Relaxed structures from a DFT study of these cases:
- an O vacancy with added H near the interface of Si4O5N2 on Si(001)
- an O vacancy near the interface of Si4O5N2 on Si(001)

They can include metastable forms and reference structures, such as a clean host or a free molecule. Learned potentials proposed many of the starting structures, and made any amorphous part.

A periodic cell (H7N22O53Si154, net moment 1 μB), relaxed in r2SCAN:
236
Lattice="11.5491 0 0 0 11.5491 0 -0.5436 -0.5228 28.8671" pbc="T T T"
O 10.921 7.313 0.147
O 0.407 11.332 0.291
O 3.325 11.284 0.331
Si 4.575 7.352 0.503
Si 10.313 11.414 0.496
Si 2.201 3.573 0.642
Si 9.309 3.839 0.564
Si 4.972 11.238 0.627
Si 5.213 3.451 0.768
Si 2.268 7.521 1.008
Si 9.487 7.457 1.006
Si 1.86 11.322 1.111
O 5.639 7.892 1.642
Si 9.575 1.785 1.807
Si 1.77 5.5 2.038
Si 9.57 9.575 1.968
Si 5.488 1.545 2.054
Si 1.857 1.812 2.203
Si 9.405 5.52 2.223
Si 5.573 9.484 2.177
Si 1.831 9.381 2.351
Si 5.56 4.962 2.519
Si 7.588 1.734 3.247
Si 11.375 1.85 3.398
H 5.609 3.74 3.413
Si 7.612 9.601 3.365
Si 11.405 5.538 3.454
Si 11.361 9.435 3.511
Si 3.716 1.735 3.601
Si 3.568 5.568 3.571
Si 7.54 5.618 3.562
Si 3.738 9.49 3.666
Si 7.575 -0.087 4.774
Si 7.569 3.623 4.8
Si 11.368 7.488 4.826
Si 7.545 7.631 4.769
Si 11.383 11.434 4.769
Si 3.671 3.668 4.949
Si 11.393 3.673 4.878
Si 3.695 7.51 4.905
Si 3.684 11.405 4.969
Si 5.654 3.668 6.216
Si 9.459 3.651 6.22
Si 1.737 7.52 6.212
Si 5.651 7.541 6.202
Si 9.444 7.526 6.184
Si 1.711 11.407 6.211
Si 5.666 11.412 6.199
Si 9.48 11.419 6.164
Si 1.741 3.649 6.275
Si 1.721 9.472 7.538
Si 9.464 9.48 7.526
Si 1.737 1.732 7.615
Si 9.478 1.74 7.592
Si 5.633 1.752 7.582
Si 1.749 5.608 7.596
Si 5.658 5.61 7.567
Si 9.441 5.605 7.564
Si 5.625 9.478 7.551
Si 3.692 1.735 8.921
Si 7.542 1.738 8.942
Si 3.705 5.622 8.926
Si 3.659 9.488 8.875
Si 7.546 9.482 8.913
Si 11.374 9.486 8.917
Si -0.164 1.731 8.974
Si 7.545 5.616 8.959
Si 11.367 5.619 8.95
Si -0.161 -0.182 10.344
Si 3.668 -0.179 10.292
Si 7.527 -0.172 10.329
Si -0.163 3.668 10.294
Si 3.692 3.661 10.263
Si 7.529 3.663 10.277
Si -0.164 7.582 10.282
Si 3.667 7.588 10.259
Si 7.539 7.574 10.284
Si 1.779 3.644 11.64
Si 9.445 3.628 11.617
Si 5.604 3.673 11.632
Si 9.469 7.602 11.635
Si 5.59 7.653 11.614
Si 1.778 -0.182 11.705
Si 5.57 -0.17 11.672
Si 9.458 -0.166 11.695
Si 1.756 7.555 11.663
Si 9.485 5.603 12.839
Si 5.541 5.686 12.849
Si 5.565 1.75 13.024
Si 1.759 5.577 12.964
Si 1.752 1.748 13.071
Si 9.445 1.753 13.064
Si 1.811 9.453 13.094
Si 5.618 9.515 13.119
Si 9.449 9.486 13.086
Si 7.52 5.768 14.042
Si -0.212 5.432 14.251
Si 3.696 5.667 14.312
Si -0.182 1.705 14.448
Si 7.481 1.72 14.389
Si 3.678 1.808 14.447
Si -0.15 9.416 14.407
Si 3.717 9.454 14.539
Si 7.556 9.621 14.524
Si 7.326 3.855 15.29
Si -0.128 7.358 15.531
Si 7.526 7.543 15.591
Si -0.186 -0.24 15.817
Si 3.735 -0.104 15.828
Si -0.267 3.61 15.842
Si 3.609 3.805 15.755
Si 3.73 7.468 15.878
Si 7.617 -0.016 16.067
Si 9.062 3.857 16.755
Si 5.619 4.445 16.804
Si 9.482 7.083 16.777
Si 5.774 6.796 16.948
Si 1.68 6.878 16.934
Si 1.744 0.176 17.033
H 1.729 1.675 17.044
Si 1.698 4.371 17.071
Si 5.575 -0.041 17.325
N 9.276 5.428 17.416
Si 9.676 -0.037 17.48
O 8.296 2.761 17.789
O 1.363 7.847 18.233
O 5.354 10.112 18.226
N 5.643 1.345 18.443
O 6.035 3.957 18.354
N 9.761 7.635 18.419
O 10.236 1.126 18.531
O 6.267 6.98 18.509
O 9.467 10.238 18.468
Si 6.894 2.602 18.616
O 1.974 3.713 18.559
Si 9.685 6.007 18.951
Si 1.833 -0.05 19.369
Si 9.374 8.938 19.425
O 11.116 5.439 19.459
N 3.549 -0.101 19.629
O 3.401 8.67 19.577
Si 4.415 9.941 19.566
Si 1.791 8.377 19.693
Si 4.53 1.323 19.804
Si 7.119 7.067 19.887
Si 10.853 1.331 20.038
N 1.032 1.491 19.961
Si 1.911 3.042 20.038
N 7.785 8.668 20.016
O 7.394 2.327 20.122
N 8.464 5.927 20.125
N 1.168 9.994 20.057
N 3.473 2.53 20.58
O 1.336 7.104 20.682
O 7.545 -0.296 20.805
Si 0.426 5.702 20.817
O 10.356 9.029 20.77
O 5.399 9.706 20.827
O 10.579 -0.001 20.904
O 10.133 2.511 20.897
H 6.127 6.84 20.938
O 1.309 4.298 20.98
Si 7.006 9.75 21.072
Si 7.038 1.189 21.244
Si -0.122 10.204 21.18
N 5.358 1.164 21.358
Si 8.99 5.652 21.73
N 10.724 5.876 22.022
H 2.891 0.532 22.102
Si 3.869 1.622 22.084
O 8.6 4.164 22.23
Si 9.238 2.683 22.265
O 7.991 1.652 22.464
O 8.084 6.703 22.568
O 7.316 9.286 22.608
O 0.523 10.406 22.665
Si 7.223 7.835 23.324
O 5.635 7.445 23.368
O 10.161 2.472 23.565
O 3.935 2.068 23.654
H 1.239 4.771 23.714
Si 10.937 6.193 23.704
O 10.766 7.781 24.035
Si 0.985 10.921 24.157
H 7.029 4.443 24.346
N 0.845 5.508 24.286
O 3.213 8.113 24.313
O 2.492 -0.037 24.372
O 9.638 5.565 24.47
O 0.033 0.581 24.633
Si 4.692 7.544 24.68
Si 3.567 1.059 24.92
Si 10.464 1.695 24.945
N 7.825 7.778 24.93
N 0.851 9.506 25.103
N 7.094 4.999 25.188
Si 8.376 6.12 25.325
Si 10.879 8.779 25.317
O 4.899 0.281 25.415
O 4.59 6.071 25.39
O 9.77 9.945 25.414
Si 2.178 8.538 25.515
O 9.185 0.949 25.606
N 5.359 8.644 25.818
Si 1.335 5.588 25.938
O 10.973 2.812 25.984
Si 7.038 8.852 26.046
N 7.26 10.571 26.032
O 3.026 1.97 26.147
Si 5.718 5.189 26.181
O 1.798 7.115 26.2
Si 8.888 11.037 26.241
O 2.468 4.499 26.328
O 2.939 9.454 26.594
Si 5.913 -0.068 26.651
O 10.852 7.925 26.686
N 5.092 3.7 26.751
Si 3.393 3.335 26.979
N -0.001 5.282 26.988
N 8.843 6.172 26.956
Si 4.411 9.133 27.152
O 6.455 1.317 27.299
Si -0.386 3.643 27.348
Si 10.444 6.529 27.412
O 6.247 6.022 27.505
O 7.412 8.384 27.565
O 9.231 11.015 27.831
Si 6.09 2.793 27.889
N 5.09 10.545 27.871
Si 7.609 6.806 27.977
O 0.751 2.85 28.169
O 4.237 7.926 28.19
O 7.477 3.434 28.42
O 9.935 3.642 28.367
H 1.25 7.207 28.498
N 3.196 3.127 28.708

A periodic cell (H7N22O53Si154, charge -1), relaxed in r2SCAN:
236
Lattice="11.5491 0 0 0 11.5491 0 -0.5436 -0.5228 28.8671" pbc="T T T"
O 10.931 7.315 0.187
O 0.401 11.337 0.31
O 3.313 11.342 0.333
Si 4.707 7.274 0.502
Si 10.309 11.419 0.516
Si 9.309 3.864 0.58
Si 4.961 11.305 0.618
Si 2.201 3.574 0.666
Si 5.216 3.503 0.86
Si 2.415 7.502 1.041
Si 9.489 7.461 1.033
Si 1.858 11.321 1.129
O 5.949 8.102 1.356
Si 9.569 1.796 1.817
Si 5.452 5.487 2.047
Si 9.576 9.58 1.991
Si 5.489 1.575 2.071
Si 1.793 5.498 2.063
Si 5.642 9.547 2.081
Si 1.853 1.808 2.222
Si 9.351 5.522 2.253
Si 1.856 9.355 2.337
Si 7.575 1.72 3.253
Si 11.371 1.842 3.408
Si 11.391 5.531 3.439
Si 7.358 5.581 3.449
Si 7.611 9.612 3.375
Si 3.66 5.47 3.531
Si 11.388 9.427 3.503
Si 3.723 1.69 3.611
Si 3.795 9.422 3.603
Si 7.507 3.631 4.749
Si 7.512 7.586 4.718
Si 11.364 7.476 4.814
Si 11.393 11.419 4.769
Si 7.585 11.458 4.789
Si 3.696 3.622 4.942
Si 11.38 3.674 4.87
Si 3.705 7.442 4.859
Si 3.711 11.333 4.938
Si 9.419 7.511 6.142
Si 1.747 3.637 6.249
Si 5.649 3.637 6.225
Si 9.42 3.666 6.174
Si 1.749 7.499 6.18
Si 5.642 7.526 6.183
Si 1.736 11.38 6.189
Si 5.67 11.393 6.2
Si 9.489 11.414 6.165
Si 9.429 5.603 7.542
Si 1.725 9.447 7.518
Si 5.624 9.456 7.545
Si 9.453 9.461 7.505
Si 1.746 1.717 7.589
Si 5.633 1.727 7.588
Si 9.465 1.752 7.567
Si 1.753 5.595 7.576
Si 5.654 5.598 7.554
Si -0.166 1.73 8.944
Si 3.688 1.724 8.918
Si 7.544 1.724 8.94
Si 3.704 5.61 8.916
Si 7.541 5.606 8.949
Si 11.364 5.605 8.925
Si 3.656 9.475 8.867
Si 7.544 9.467 8.906
Si 11.371 9.466 8.892
Si 7.528 -0.186 10.324
Si -0.162 3.659 10.278
Si 3.69 3.652 10.258
Si 7.528 3.654 10.271
Si -0.166 7.567 10.266
Si 3.665 7.577 10.252
Si 7.538 7.562 10.279
Si -0.169 11.358 10.316
Si 3.663 11.358 10.286
Si 1.775 3.639 11.634
Si 9.448 3.619 11.608
Si 5.603 3.666 11.627
Si 5.587 7.644 11.61
Si 9.47 7.591 11.627
Si 1.768 -0.189 11.692
Si 5.568 -0.178 11.666
Si 9.46 -0.177 11.686
Si 1.752 7.546 11.655
Si 9.486 5.594 12.835
Si 5.54 5.679 12.847
Si 5.564 1.743 13.021
Si 1.756 5.571 12.961
Si 1.747 1.741 13.063
Si 9.445 1.743 13.057
Si 1.804 9.447 13.086
Si 5.616 9.508 13.116
Si 9.451 9.477 13.082
Si 7.521 5.761 14.04
Si -0.214 5.429 14.252
Si 3.694 5.662 14.311
Si -0.185 1.7 14.446
Si 7.481 1.715 14.387
Si 3.673 1.802 14.443
Si -0.152 9.409 14.409
Si 3.713 9.45 14.535
Si 7.556 9.614 14.522
Si 7.328 3.851 15.292
Si -0.13 7.353 15.537
Si 7.529 7.535 15.592
Si -0.188 -0.243 15.819
Si 3.731 -0.108 15.827
Si -0.269 3.607 15.843
Si 3.607 3.8 15.755
Si 3.73 7.464 15.878
Si 7.615 -0.021 16.068
Si 9.061 3.856 16.762
Si 5.618 4.441 16.803
Si 9.481 7.078 16.788
Si 1.68 6.876 16.939
Si 1.742 0.173 17.037
H 1.729 1.672 17.045
Si 5.777 6.793 16.953
Si 1.696 4.368 17.073
Si 5.572 -0.043 17.328
N 9.275 5.424 17.431
Si 9.675 -0.038 17.485
O 8.292 2.757 17.792
O 1.364 7.844 18.24
O 5.348 10.111 18.23
N 5.639 1.343 18.447
O 6.032 3.954 18.355
N 9.757 7.635 18.428
O 10.232 1.128 18.536
O 6.276 6.977 18.512
O 9.468 10.238 18.474
Si 6.89 2.599 18.619
O 1.967 3.713 18.564
Si 9.68 6.008 18.967
Si 1.829 -0.049 19.375
Si 9.373 8.94 19.435
O 11.111 5.444 19.48
N 3.545 -0.099 19.634
O 3.397 8.672 19.585
Si 4.412 9.943 19.573
Si 1.788 8.378 19.701
Si 4.526 1.325 19.812
Si 7.118 7.071 19.899
Si 10.848 1.333 20.045
N 1.027 1.492 19.965
Si 1.906 3.045 20.045
N 7.782 8.674 20.024
O 7.392 2.327 20.124
N 8.463 5.934 20.142
N 1.165 9.995 20.062
N 3.469 2.533 20.582
O 1.334 7.107 20.692
O 7.541 -0.292 20.814
Si 0.42 5.707 20.84
O 10.356 9.032 20.778
O 5.398 9.711 20.833
O 10.571 -0.001 20.903
O 10.131 2.512 20.908
H 6.117 6.849 20.943
O 1.304 4.3 20.987
Si 7.004 9.753 21.087
Si -0.123 10.21 21.192
Si 7.035 1.194 21.252
N 5.355 1.173 21.363
Si 8.988 5.666 21.755
N 10.723 5.886 22.047
H 2.896 0.536 22.103
Si 3.866 1.633 22.095
O 8.598 4.171 22.234
Si 9.237 2.691 22.279
O 7.988 1.66 22.47
O 8.075 6.721 22.575
O 7.313 9.293 22.619
O 0.526 10.43 22.668
O 5.632 7.462 23.396
Si 7.218 7.846 23.354
O 10.156 2.484 23.58
O 3.923 2.094 23.654
Si 10.933 6.2 23.738
H 1.196 4.739 23.773
O 10.762 7.786 24.072
Si 0.986 10.941 24.171
N 0.844 5.519 24.313
O 3.219 8.122 24.323
O 2.487 -0.003 24.374
H 7.032 4.44 24.409
O 9.618 5.573 24.478
O 0.028 0.6 24.639
Si 4.694 7.558 24.718
Si 3.568 1.086 24.935
Si 10.464 1.714 24.968
N 7.822 7.797 24.953
N 0.849 9.521 25.102
N 7.091 5.018 25.235
Si 10.882 8.794 25.349
O 4.914 0.317 25.398
O 4.591 6.08 25.416
Si 8.374 6.138 25.361
O 9.771 9.961 25.436
Si 2.186 8.565 25.523
O 9.188 0.965 25.625
N 5.355 8.654 25.859
O 10.975 2.836 25.996
Si 1.348 5.609 25.971
N 7.255 10.597 26.039
Si 7.03 8.876 26.074
O 3.038 1.991 26.163
Si 5.713 5.213 26.235
O 1.8 7.143 26.206
O 2.458 4.493 26.341
Si 8.883 11.052 26.262
O 2.947 9.531 26.55
Si 5.908 -0.032 26.657
O 10.869 7.955 26.725
N 5.092 3.721 26.801
Si 3.395 3.351 27.026
N 0.005 5.302 27.012
N 8.861 6.209 26.981
Si 4.384 9.164 27.19
O 6.45 1.348 27.314
Si -0.378 3.662 27.37
O 6.271 6.08 27.52
Si 10.462 6.553 27.451
O 7.443 8.429 27.585
O 9.228 11.03 27.849
Si 6.077 2.81 27.95
N 5.075 10.601 27.866
Si 7.628 6.853 28.007
O 0.754 2.856 28.183
H 3.939 5.711 28.317
O 4.114 8.033 28.25
O 7.48 3.455 28.436
O 9.938 3.653 28.381
H 1.282 7.167 28.569
N 3.198 3.093 28.745

A periodic cell (H7N22O53Si154, net moment 1 μB), relaxed in r2SCAN:
236
Lattice="11.5491 0 0 0 11.5491 0 -0.5436 -0.5228 28.8671" pbc="T T T"
O 10.901 7.303 0.166
O 0.403 11.331 0.304
O 3.319 11.293 0.337
Si 4.48 7.454 0.436
Si 10.308 11.413 0.505
Si 9.32 3.848 0.573
Si 4.968 11.256 0.618
Si 2.213 3.586 0.657
Si 5.24 3.454 0.833
Si 9.464 7.454 1.017
Si 2.238 7.568 1.023
Si 1.856 11.333 1.123
O 5.618 7.927 1.536
Si 9.573 1.784 1.812
Si 1.79 5.514 2.044
Si 9.563 9.57 1.976
Si 5.499 1.536 2.079
Si 5.566 9.487 2.15
Si 1.856 1.823 2.211
Si 9.387 5.512 2.24
Si 5.573 5.233 2.292
Si 1.817 9.401 2.379
Si 7.589 1.695 3.257
Si 11.374 1.841 3.404
Si 11.407 5.533 3.45
Si 7.596 9.561 3.36
Si 3.642 5.528 3.535
Si 11.347 9.434 3.525
Si 3.722 1.707 3.605
Si 7.485 5.537 3.558
Si 3.745 9.466 3.663
Si 7.549 3.567 4.804
Si 11.366 7.476 4.826
Si 7.529 7.576 4.758
Si 7.569 11.42 4.778
Si 11.378 11.427 4.78
Si 3.705 3.645 4.929
Si 11.394 3.668 4.874
Si 3.706 7.475 4.891
Si 3.689 11.377 4.973
Si 5.655 3.638 6.228
Si 9.456 3.637 6.212
Si 1.745 7.502 6.2
Si 5.649 7.522 6.204
Si 9.435 7.503 6.173
Si 1.714 11.39 6.21
Si 5.666 11.39 6.207
Si 9.475 11.4 6.168
Si 1.758 3.642 6.253
Si 1.726 9.452 7.532
Si 9.461 9.457 7.521
Si 1.747 1.724 7.603
Si 5.634 1.727 7.593
Si 9.473 1.727 7.589
Si 1.756 5.593 7.588
Si 5.66 5.592 7.567
Si 9.438 5.588 7.561
Si 5.627 9.457 7.557
Si 3.692 1.72 8.925
Si 7.545 1.724 8.948
Si 3.708 5.605 8.926
Si 11.371 5.599 8.941
Si 3.659 9.472 8.877
Si 7.549 9.466 8.915
Si 11.377 9.465 8.909
Si -0.159 1.72 8.962
Si 7.546 5.601 8.961
Si 7.532 -0.187 10.331
Si 3.694 3.647 10.265
Si 7.531 3.65 10.281
Si -0.16 3.652 10.291
Si -0.16 7.563 10.277
Si 3.67 7.573 10.26
Si 7.542 7.559 10.286
Si -0.157 11.352 10.333
Si 3.669 11.355 10.294
Si 1.78 3.632 11.641
Si 9.45 3.616 11.617
Si 5.606 3.661 11.635
Si 5.592 7.641 11.616
Si 9.474 7.588 11.634
Si 1.778 -0.195 11.704
Si 5.573 -0.182 11.673
Si 9.465 -0.178 11.692
Si 1.758 7.54 11.663
Si 9.49 5.591 12.841
Si 5.543 5.675 12.852
Si 5.569 1.739 13.026
Si 1.761 5.565 12.965
Si 1.754 1.736 13.071
Si 9.45 1.74 13.064
Si 1.813 9.441 13.094
Si 5.622 9.504 13.121
Si 9.455 9.475 13.085
Si 7.524 5.757 14.043
Si -0.209 5.423 14.254
Si 3.699 5.657 14.314
Si 7.486 1.711 14.39
Si 3.68 1.798 14.448
Si -0.146 9.406 14.41
Si -0.179 1.696 14.45
Si 3.72 9.445 14.54
Si 7.561 9.612 14.525
Si 7.331 3.846 15.294
Si -0.124 7.348 15.535
Si 7.532 7.533 15.592
Si -0.181 -0.249 15.819
Si 3.739 -0.112 15.83
Si -0.264 3.602 15.845
Si 3.612 3.795 15.757
Si 3.735 7.459 15.88
Si 7.622 -0.024 16.069
Si 9.066 3.851 16.761
Si 5.623 4.436 16.805
Si 9.486 7.075 16.782
Si 1.684 6.871 16.938
Si 1.749 0.17 17.036
H 1.734 1.669 17.041
Si 5.78 6.789 16.951
Si 1.701 4.365 17.073
Si 5.58 -0.047 17.329
N 9.281 5.421 17.424
Si 9.681 -0.042 17.483
O 8.299 2.754 17.793
O 1.368 7.839 18.237
O 5.355 10.106 18.229
N 5.648 1.339 18.448
O 6.038 3.951 18.355
N 9.765 7.631 18.422
O 10.24 1.125 18.53
O 6.277 6.973 18.511
O 9.474 10.235 18.471
Si 6.897 2.597 18.62
O 1.974 3.709 18.562
Si 9.689 6.004 18.958
Si 1.837 -0.053 19.372
Si 9.38 8.935 19.429
O 11.12 5.437 19.471
N 3.552 -0.104 19.634
O 3.403 8.666 19.581
Si 4.418 9.938 19.57
Si 1.794 8.373 19.697
Si 4.533 1.32 19.81
Si 7.125 7.066 19.892
Si 10.855 1.33 20.039
N 1.035 1.488 19.964
Si 1.913 3.039 20.042
N 7.789 8.669 20.018
O 7.398 2.327 20.127
N 8.471 5.928 20.134
N 1.171 9.991 20.058
N 3.476 2.529 20.581
O 1.341 7.102 20.69
O 7.547 -0.295 20.807
Si 0.431 5.701 20.828
O 10.361 9.026 20.774
O 5.403 9.705 20.83
O 10.575 -0.004 20.898
O 10.138 2.509 20.903
H 6.131 6.84 20.941
O 1.314 4.296 20.986
Si 7.01 9.751 21.074
Si 7.041 1.19 21.25
Si -0.119 10.206 21.181
N 5.361 1.167 21.366
Si 8.997 5.654 21.741
N 10.733 5.875 22.038
H 2.901 0.533 22.109
Si 3.872 1.63 22.09
O 8.604 4.165 22.232
Si 9.242 2.685 22.27
O 7.996 1.653 22.469
O 8.089 6.706 22.575
O 7.32 9.288 22.61
O 0.53 10.428 22.661
Si 7.223 7.838 23.328
O 5.635 7.448 23.364
O 10.16 2.483 23.575
O 3.925 2.094 23.654
H 1.287 4.822 23.733
Si 10.94 6.194 23.723
O 10.752 7.782 24.051
Si 0.983 10.938 24.159
N 0.854 5.527 24.316
O 3.207 8.11 24.305
O 2.485 -0.007 24.38
H 7.043 4.429 24.366
O 9.638 5.563 24.482
O 0.026 0.592 24.639
Si 4.692 7.557 24.676
Si 3.562 1.09 24.927
N 7.819 7.786 24.935
Si 10.467 1.712 24.958
N 0.84 9.513 25.089
N 7.095 5.004 25.196
Si 8.375 6.128 25.332
Si 10.872 8.787 25.325
O 4.907 0.325 25.413
O 4.593 6.086 25.393
O 9.764 9.955 25.423
Si 2.175 8.559 25.501
O 9.192 0.968 25.627
N 5.357 8.681 25.795
O 10.985 2.829 25.993
Si 1.349 5.617 25.969
Si 7.034 8.875 26.043
N 7.26 10.598 26.033
O 3.03 2.003 26.158
Si 5.72 5.205 26.189
O 1.812 7.149 26.226
Si 8.889 11.052 26.251
O 2.48 4.531 26.382
O 2.936 9.541 26.523
Si 5.921 -0.025 26.648
O 10.854 7.943 26.703
N 5.097 3.724 26.791
Si 3.401 3.352 27.017
N 0.003 5.302 27.006
N 8.845 6.192 26.961
Si 4.393 9.206 27.106
O 6.468 1.349 27.311
Si -0.369 3.658 27.358
Si 10.442 6.544 27.427
O 6.254 6.066 27.484
O 7.414 8.415 27.563
O 9.229 11.02 27.841
Si 6.099 2.818 27.922
N 5.08 10.595 27.858
Si 7.608 6.836 27.974
O 4.169 8.011 28.13
O 0.783 2.873 28.167
O 7.492 3.466 28.428
O 9.957 3.633 28.385
H 1.145 7.263 28.543
N 3.222 3.11 28.751
H 4.205 5.586 28.774

A periodic cell (H7N22O53Si154, net moment 1 μB), relaxed in r2SCAN:
236
Lattice="11.5491 0 0 0 11.5491 0 -0.5436 -0.5228 28.8671" pbc="T T T"
O 10.989 7.322 0.191
O 3.31 11.315 0.337
O 0.4 11.359 0.28
Si 5.054 7.215 0.402
Si 10.308 11.435 0.507
Si 2.194 3.567 0.648
Si 9.316 3.852 0.579
Si 4.959 11.3 0.62
Si 5.217 3.462 0.838
Si 9.533 7.475 1.046
Si 2.066 7.55 1.077
Si 1.844 11.357 1.111
H 3.612 7.544 1.289
O 6.048 8.137 1.359
Si 9.574 1.798 1.821
Si 5.534 5.413 2.041
Si 9.572 9.602 1.989
Si 5.496 1.564 2.081
Si 1.753 5.464 2.06
Si 5.649 9.571 2.106
Si 1.852 1.827 2.223
Si 9.368 5.523 2.243
Si 1.777 9.439 2.385
Si 7.587 1.724 3.259
Si 11.37 1.853 3.414
Si 7.618 9.627 3.395
Si 3.674 5.523 3.468
Si 11.38 5.534 3.465
Si 7.405 5.58 3.479
Si 3.724 1.698 3.606
Si 3.774 9.417 3.586
Si 11.333 9.465 3.556
Si 7.515 7.597 4.729
Si 7.59 -0.077 4.806
Si 7.527 3.624 4.766
Si 11.358 7.488 4.829
Si 11.379 11.452 4.804
Si 3.715 3.657 4.897
Si 11.385 3.676 4.887
Si 3.701 7.456 4.857
Si 3.705 11.337 4.928
Si 1.769 3.661 6.236
Si 5.652 3.654 6.214
Si 9.429 3.662 6.195
Si 1.748 7.508 6.187
Si 5.64 7.535 6.183
Si 9.416 7.518 6.159
Si 1.738 11.388 6.196
Si 5.663 11.397 6.197
Si 9.483 11.433 6.195
Si 1.729 9.456 7.524
Si 5.623 9.464 7.547
Si 9.453 9.47 7.517
Si 1.761 1.735 7.581
Si 5.627 1.74 7.579
Si 9.467 1.763 7.595
Si 1.756 5.604 7.58
Si 5.652 5.607 7.554
Si 9.429 5.606 7.552
Si -0.151 1.738 8.946
Si 3.692 1.734 8.921
Si 7.535 1.737 8.943
Si 3.706 5.618 8.921
Si 11.367 5.61 8.929
Si 3.659 9.481 8.873
Si 7.543 9.476 8.911
Si 11.375 9.473 8.899
Si 7.537 5.613 8.952
Si -0.159 -0.183 10.319
Si 3.666 -0.183 10.289
Si 7.525 -0.176 10.325
Si -0.157 3.664 10.283
Si 3.691 3.661 10.262
Si 7.522 3.663 10.276
Si -0.163 7.572 10.269
Si 3.667 7.583 10.258
Si 7.537 7.568 10.282
Si 1.778 3.644 11.639
Si 9.447 3.624 11.607
Si 5.601 3.673 11.635
Si 5.588 7.649 11.615
Si 9.471 7.596 11.627
Si 1.773 -0.185 11.697
Si 5.569 -0.172 11.67
Si 9.463 -0.168 11.682
Si 1.753 7.55 11.659
Si 9.487 5.598 12.835
Si 5.539 5.685 12.854
Si 5.564 1.748 13.024
Si 1.758 5.576 12.966
Si 1.75 1.744 13.067
Si 9.446 1.748 13.057
Si 1.808 9.45 13.089
Si 5.617 9.513 13.119
Si 9.452 9.484 13.078
Si 7.522 5.764 14.042
Si -0.213 5.431 14.253
Si 3.694 5.666 14.316
Si -0.184 1.703 14.447
Si 7.482 1.718 14.387
Si 3.675 1.806 14.447
Si -0.151 9.413 14.406
Si 3.715 9.452 14.538
Si 7.558 9.617 14.521
Si 7.329 3.853 15.294
Si -0.129 7.356 15.536
Si 7.529 7.539 15.593
Si -0.187 -0.243 15.818
Si 3.733 -0.107 15.829
Si -0.267 3.608 15.843
Si 3.609 3.802 15.758
Si 3.73 7.468 15.883
Si 7.617 -0.019 16.067
Si 9.063 3.856 16.761
Si 5.62 4.442 16.807
Si 9.482 7.081 16.786
Si 1.679 6.878 16.94
Si 1.743 0.173 17.036
H 1.728 1.672 17.048
Si 5.777 6.794 16.953
Si 1.697 4.371 17.075
Si 5.574 -0.044 17.328
N 9.277 5.426 17.428
Si 9.675 -0.04 17.483
O 8.297 2.758 17.794
O 1.36 7.842 18.242
O 5.352 10.111 18.232
N 5.643 1.342 18.448
O 6.036 3.953 18.357
N 9.757 7.635 18.428
O 10.236 1.124 18.534
O 6.273 6.977 18.515
O 9.463 10.239 18.476
Si 6.894 2.598 18.62
O 1.969 3.716 18.566
Si 9.683 6.008 18.962
Si 1.832 -0.05 19.373
Si 9.372 8.94 19.434
O 11.113 5.442 19.478
N 3.547 -0.101 19.636
O 3.398 8.67 19.583
Si 4.413 9.941 19.572
Si 1.789 8.377 19.7
Si 4.529 1.323 19.81
Si 7.119 7.067 19.896
Si 10.852 1.332 20.04
N 1.031 1.492 19.965
Si 1.909 3.043 20.044
N 7.784 8.668 20.029
O 7.396 2.321 20.126
N 8.465 5.929 20.14
N 1.167 9.995 20.065
N 3.472 2.531 20.585
O 1.335 7.106 20.695
O 7.544 -0.3 20.824
Si 0.426 5.704 20.834
O 10.354 9.032 20.779
O 5.396 9.705 20.835
O 10.577 0.002 20.909
O 10.132 2.512 20.9
H 6.127 6.842 20.948
O 1.308 4.298 20.99
Si 7.001 9.746 21.086
Si -0.123 10.208 21.187
Si 7.037 1.188 21.252
N 5.357 1.166 21.364
Si 8.993 5.653 21.745
N 10.726 5.877 22.045
H 2.892 0.537 22.11
Si 3.869 1.627 22.09
O 8.604 4.164 22.242
Si 9.239 2.682 22.269
O 7.99 1.654 22.471
O 8.089 6.699 22.591
O 7.302 9.277 22.623
O 0.52 10.417 22.674
Si 7.225 7.828 23.345
O 5.642 7.421 23.404
O 10.165 2.47 23.568
O 3.935 2.078 23.66
H 1.228 4.747 23.739
Si 10.939 6.185 23.729
O 10.771 7.77 24.078
Si 0.986 10.93 24.167
N 0.848 5.495 24.305
O 3.225 8.103 24.334
O 2.49 -0.022 24.383
H 7.034 4.428 24.46
O 9.637 5.56 24.5
O 0.033 0.587 24.652
Si 4.702 7.54 24.715
Si 3.571 1.07 24.928
Si 10.464 1.702 24.954
N 7.833 7.784 24.952
N 0.858 9.512 25.11
N 7.107 5.016 25.279
Si 10.889 8.786 25.345
O 4.901 0.284 25.414
Si 8.392 6.137 25.364
O 9.775 9.948 25.441
O 4.605 6.082 25.461
Si 2.183 8.542 25.525
O 9.185 0.956 25.614
N 5.367 8.645 25.846
O 10.963 2.829 25.988
Si 1.347 5.587 25.955
N 7.259 10.582 26.036
Si 7.043 8.865 26.061
O 3.05 1.982 26.163
O 1.79 7.121 26.205
Si 5.727 5.207 26.262
Si 8.886 11.047 26.254
O 2.478 4.502 26.357
O 2.943 9.463 26.601
Si 5.904 -0.068 26.657
O 10.873 7.948 26.728
N 5.098 3.721 26.82
Si 3.399 3.338 27.018
N 0.012 5.288 27.011
N 8.867 6.202 26.994
Si 4.402 9.114 27.181
O 6.435 1.314 27.32
Si -0.382 3.646 27.358
Si 10.476 6.544 27.444
O 6.254 6.067 27.608
O 7.43 8.416 27.583
O 9.214 11.033 27.846
Si 6.085 2.78 27.945
N 5.082 10.543 27.878
Si 7.66 6.856 28.026
O 0.758 2.84 28.163
O 4.156 7.869 28.167
O 7.485 3.429 28.431
O 9.945 3.652 28.384
H 1.474 7.192 28.486
N 3.199 3.104 28.742
